Compound & Space group & Method & Interband contribution to ε2 at 0.5 eV & Interband contribution to ε2 at 0.75 eV & Interband contribution to ε2 at 1 eV & Interband contribution to ε2 at 1.25 eV & Interband contribution to ε2 at 1.5 eV & Interband contribution to ε2 at 2 eV \\
\hline
Ca₂Pt₃AgAl₄ & #115 & r²SCAN & 113 & 66 & 42 & 29 & 22 & 10 \\